formula	symmetry	case	theory	remark	result
MgAl2O4 spinel	Fd-3m	In on Al's site	DFT-HSE06	this charge state isn't settled	nearest-neighbor In-O distance (charge state 0) 2.10 Å; indium displacement from the lattice site in the 0 charge state 0.00 Å; nearest-neighbor In-O distance (charge state -2) 2.30 Å; indium displacement from the lattice site in the -2 charge state 0.38 Å
Aurivillius-phase SrBi2Ta2O9	Cmc21	In on Sr's site	DD-RSH-CAM	-	nearest-neighbor In-O distance (charge state +1) 2.17 Å; indium displacement from the lattice site in the +1 charge state 0.24 Å; nearest-neighbor In-O distance (charge state -1) 2.67 Å; indium displacement from the lattice site in the -1 charge state 0.02 Å